First-principles data

compound	space group	method	remark	ΔE<sub>mix</sub> vs. P4/mmm Pd<sub>5</sub>Au and P4/mmm Pd<sub>5</sub>Ag [meV per atom]
Pd<sub>20</sub>Ag<sub>3</sub>Au	I4/mmm, #139	HSE03	doubtful: it includes the strain energy of another functional's geometry	-2.514